Computed values

| crystal | system | theory | remark | result |
|---|---|---|---|---|
| amorphous oxide with a metal composition of In:Ga:Zn = 4:1:1 | Zn atom (bonded to 4 O; 2.33 Å from the defect) at interstitial H (charge +1; as a hydroxyl; nearest metals Zn at 2.3 Å, Ga at 2.5 Å, In at 2.6 Å, In at 3.4 Å and In at 3.4 Å) | r2SCAN meta-GGA | such values missed their lab check; a learned potential made the glass; includes a lasting rearrangement of the glass | quadrupole coupling C_Q of ⁶⁷Zn 30.1 MHz; field-gradient asymmetry η 0.35 |
| transition state of the gas-phase abstraction Rh(EtCp)(CO)2 + CH3 → Rh(cyclo[C(CHCH3)CHCHCHCH])(CO)2 + CH4 | reaction path with 2S+1 = 2 | ωB97X-D3(BJ) | - | magnitude of the imaginary frequency 1586 cm-1; total Hirshfeld charge on the first reactant's atoms 0.01 e; net spin population on the first reactant's atoms 0.45 |
| silanol-terminated SiO<sub>2</sub> (α-cristobalite, (101) face) with 4.9 single ≡Si–OH sites per nm² | Ta atom (bonded to 5 O, and to O of the surface) of intact adsorbed Ta(OMe)5, 0.61 nm⁻² coverage | PBEsol ΔSCF on r²SCAN+rVV10 geometries | its lab check passed, but had no case like this; its calibration, in a metal, may not carry over; less sure for a transition metal in a compound | core-level Ta 4f7/2 binding energy (from the vacuum level of the adsorbate-free surface, calibrated to one measured line) 30.77 eV |
| Bi at the Cu(111)/Ti(0001) coincidence interface | preferred site, one solute per 0.66 nm², interface cell of 4:3 surface cells, relative rotation 30°, strain applied to Ti -0.6% and -0.6% | r2SCAN meta-GGA | an idealized interface, with no sites tried inside the Ti | shortest Bi-Cu distance from the solute 2.56 Å; shortest Bi-Ti distance from the solute 2.72 Å; Voronoi volume of the Bi solute 14.7 Å³ |